[LDA] orthorhombic CoIrRuNb in Pmmm, orthorhombic: atomic volume = 13.3 Å3/atom
[r2SCAN] orthorhombic silver(III) oxide (Ag2O3) in Fdd2, orthorhombic, under uniaxial strain of +3% in the [001] direction (remark: without LO-TO splitting): highest Γ-point phonon frequency = 578 cm^-1